Simulation summary

Task: estimate the PET-OMat-S (machine-learned potential) result for Pd8InSn2 [Immm].
Answer: bulk modulus 131 GPa

Task: estimate the r²SCAN+D3(BJ) result for the neutral Sn self-interstitial (Sn(i)) in CaSn2S5 [Pmmn] (calculated in a cell of 32 atoms).
Answer: largest atomic shift in the host crystal 2.064 Å

Q: What does DFT (r2SCAN) give for the Ti5VRh6 (001) surface [Immm] (slab thickness = 6.0 Å)?
A: The mean nearest-neighbour distance is 2.574 Å, the z_max − z_min of the slab's atomic positions is 4.406 Å and the shortest nearest-neighbor distance is 2.521 Å.

Task: estimate the DFT-PBEsol result for LaScZn2 [P4/mmm] (remark: without LO-TO splitting).
Answer: top zone-centre optical mode 198 cm⁻¹

Task: estimate the DFT-PBEsol result for Ba on the Ca site (Ba(Ca)) in SrCaInN [Cmcm] (sublattice concentration 1/8).
Answer: energy of substitution 0.98 eV

Task: estimate the SCAN+rVV10 result for ZrS (zirconium monosulfide) [P4/nmm].
Answer: electronic density of states near the Fermi level (within about 0.4 eV) 0.578 states/eV per atom

Q: What does HSEsol give for Na on the Hf site (Na(Hf)) in cotunnite hafnium oxide [Pnma] (sublattice concentration 1/8)?
A: The computed width of the largest electronic gap close to EF is 2.930 eV, the computed HOMO-LUMO energy gap ΔEHL is 1.474 eV, the net spin magnetization integrated over the cell is 3 μB and the max. atomic spin moment ms is 0.795 μB.
In the lab, undoped HfO2 (phase not stated) shows a band gap of 5.55 eV.

Task: estimate the DFT-PBEsol result for TaNb3B4 [Pm-3m].
Answer: E_form -0.65 eV/atom

Q: What does r²SCAN+D3(BJ) give for a neutral vacant S site (Va(S)) (site 4 of 4) in TaMoS4 [R3m] (calculated in a cell of 24 atoms)?
A: The average outward relaxation of the first-neighbor shell around the defect is -0.017 Å and the largest atomic shift in the host crystal is 0.077 Å.

Q: What does DFT (r2SCAN) give for Sc5InSb2Te4 [P1]?
A: The mass density is 5.611 g/cc, the mean nearest-neighbour distance is 2.942 Å, the a-axis lattice constant is 7.340 Å, the length of lattice vector b is 7.344 Å, the c is 7.350 Å and the mean separation ⟨d⟩ between scandium and its 6 closest neighbors is 2.982 Å.

Q: What does hybrid DFT (HSE06) give for Pt6Al8Si [R-3]?
A: The mean atomic volume is 15.8 A^3/atom.

Task: estimate the mTASK result for Au on the Pd site (Au(Pd)) in SrPd4Bi2 [I4/mcm] (6.25% Au-doped).
Answer: electronic density of states near the Fermi level (within about 0.4 eV) 0.434 states/eV per atom

Q: What does DFT (r2SCAN) give for a neutral vacant Te site (Va(Te)) (site 6 of 6) in MgCd2Zn3Te6 [Pmm2] (24-atom cell, μi = μi(pure element))?
A: The ΔEf is 2.89 eV.

Q: What does r²SCAN+rVV10 give for Fe substituting for Ni (next to 6 Co, 4 Cr and 2 Ni) in Cr2Co3Ni3 [Pmmm] (1 in 12) (remark: doubtful: it includes the strain energy of another functional's geometry)?
A: The energy of substitution is 0.66 eV.

Task: estimate the r²SCAN+D3(BJ) result for Ga8TeSe5S2 [P1].
Answer: a-axis lattice constant 3.757 Å, length of lattice vector b 6.483 Å and c 16.64 Å

Q: What does DFT (r2SCAN) give for AuCu2AlS4 [I-42m]?
A: The a-axis lattice constant is 5.395 Å and the c is 10.47 Å.